We ran PBE perturbation theory for the electronic part and Born charges, with r²SCAN-D4 force constants on LAU-framework SiO2 with 0 bridging S atoms and found that its ε_s is 3.22. We ran DFT (r2SCAN) on reidite (ZrSiO4) and found that its calculated density is 5.15 g cm⁻³, its energy above the convex hull of competing phases is 69 meV atom⁻¹ and its cohesion energy is 6.97 eV/atom. In experiments on ZrSiO4 (I41/a), the density is 5.19 g/cm³ (scheelite type). When ZnInGaO4 (R3m) is calculated with DFT (r2SCAN), the volume per atom is 11.6 A^3/atom. When a crystal of ZnTe grown at anion share 0.45 and a temperature of 750 °C, with phosphorus doping of 10^17.9 per cm³ is calculated with r²SCAN (remark: an upper limit), the decimal logarithm of the compensation charge density in cm⁻³ is 12. When La2In (P63/mmc) (no spin) is calculated with r²SCAN+rVV10, the formation enthalpy is -0.48 eV/atom. When Si: silicon with 1 F, 3 Si and 1 H added, in charge state +2, structure 49d520 is calculated with PBEsol, the relative energy (starting structure = 0) is -0.34 eV. We ran DFT (r2SCAN) on Y2RuAl (Fm-3m) and found that its calculated density is 5.90 g cm⁻³, its energy above the convex hull of competing phases is 144 meV atom⁻¹, its cohesion energy is 4.91 eV/atom and its density of states at the Fermi level is 0.51 per eV per atom. When tetragonal MoSi2 is calculated with DFT (r2SCAN), the magnetization M is 0.00 Bohr magnetons per atom. When Sc2Ni2Pb (Cmmm) is calculated with DFT (r2SCAN), the volume per atom is 17.9 A^3/atom. We ran DFT (r2SCAN) on Rh3Zn2Ge (P4/nmm) and found that its calculated density is 10.60 g cm⁻³, its energy above the convex hull of competing phases is 14 meV atom⁻¹, its cohesion energy is 4.40 eV/atom and its density of states at the Fermi level is 0.21 per eV per atom. When the (211) face of KPt3 (Pm-3m) is calculated with r²SCAN+rVV10, the surface formation energy is 0.49 J/m2. We ran DFT-PBE on CsCuNiSe2 (I-4m2) and found that its calculated density is 5.64 g cm⁻³, its energy above the convex hull of competing phases is 80 meV atom⁻¹, its cohesion energy is 3.35 eV/atom and its density of states at the Fermi level is 0.73 per eV per atom.